Calculated properties

With MACE-MPA-0 (machine-learned potential), we obtain for a Ge dopant on a Si site (GeSi) in FeSi-type ruthenium monosilicide (site fraction 1/16) a substitution energy of 0.8 eV.
With PET-OMAD-S (machine-learned potential), we obtain for a Cu dopant on a Li site (CuLi) in Li$_{3}$Ag (space group P6$_{3}$/mmc) (site fraction 1/18) a substitution energy of 0.2 eV.
With PBE+D3(BJ), we obtain for a Cl dopant on a Br site (ClBr) in Cu$_{2}$SeBr (space group R3m) (site fraction 1/7) (remark: doubtful: it includes the strain energy of another functional's geometry) a substitution energy of -0.1 eV.
Calculations on Ti substituting for Nb in C15 NbCr2 (space group Fd-3m) (1 in 8) with PBEsol (remark: doubtful: it includes the strain energy of another functional's geometry) yield a substitution energy of -0.4 eV.
Calculations on a Cl dopant on a S site (ClS) in shandite Ni$_{3}$Sn$_{2}$S$_{2}$ (site fraction 1/8) with LDA (remark: doubtful: it includes the strain energy of another functional's geometry) yield a substitution energy of 0.5 eV.
Calculations on As substituting for Ge (next to 4 Ge) in Ge3C (space group P-3m1) (1 in 24) with r²SCAN+D3(BJ) (remark: doubtful: it includes the strain energy of another functional's geometry) yield a substitution energy of 0.5 eV.
With PET-MAD-S 1.6 (machine-learned potential), we obtain for an Y dopant on a Sr site (YSr) in SrCu$_{4}$As$_{2}$ (space group R$\bar{3}$m) (site fraction 1/4) a substitution energy of -0.2 eV.
Calculations on a Hf dopant on a Nb site (HfNb) in niobium disilicide (space group P3$_{1}$12) (site fraction 1/9) with PBE (remark: doubtful: it includes the strain energy of another functional's geometry) yield a substitution energy of 0.2 eV.
Calculations on a Cl dopant on a S site (ClS) (next to 1 Cd and 3 Mg) in MgCdS$_{2}$ (space group R3m) (site fraction 1/14) with PET-OMat-S (machine-learned potential) yield a substitution energy of 0.2 eV.
Calculations on a Mg dopant on a Cd site (MgCd) in Pd$_{5}$CdSe (space group P4/mmm) (site fraction 1/4) with r2SCAN (remark: doubtful: it includes the strain energy of another functional's geometry) yield a substitution energy of -0.8 eV.
With SevenNet-l3i5 (machine-learned potential), we obtain for a Ti dopant on a Nb site (TiNb) in niobium carbide (space group I4/mmm) (biaxial ε$_{∥}$ = -0.8% on (001), doping level 1/16) a substitution energy of -1.1 eV.
Calculations on a Ba dopant on a K site (BaK) (10-fold site) in K$_{4}$HgP$_{2}$ (space group R$\bar{3}$m) (site fraction 1/16) with SevenNet-0 (machine-learned potential) yield a substitution energy of -1.0 eV.
With PBEsol, we obtain for a Zr dopant on a Ti site (ZrTi) (site 2 of 2) in Ti$_{2}$HfCN$_{2}$ (space group Imm2) (site fraction 1/10) a substitution energy of 0.1 eV.
Calculations on Cd substituting for In (site 1 of 2) in ZnIn2Se4 (space group I-4) (1 in 10) with PET-OMat-S (machine-learned potential) yield a substitution energy of 0.7 eV.
With PET-MAD-S 1.6 (machine-learned potential), we obtain for P substituting for S in Na4CaCS (space group P-6m2) (1 in 4) a substitution energy of 2.9 eV.
With PBE, we obtain for a Ge dopant on a N site (GeN) in cubic indium nitride (site fraction 1/16) a substitution energy of 2.5 eV.